First-principles data

interstitial O at the asymmetric 52.2° grain boundary (3 -4 0)/(2 -11 10) (Σ75) in fcc Rh, site ranked 2 of 164 from the most stable by a learned potential, 0.92 solute atoms per nm²
functional: r2SCAN
remark: the solute changed the boundary's structure
smallest distance between an oxygen atom and any rhodium atom: 1.98 Å
Bader-analysis charge state of the oxygen solute (negative = electrons gained): -0.87 e
V_Voronoi(O solute): 12.2 Å³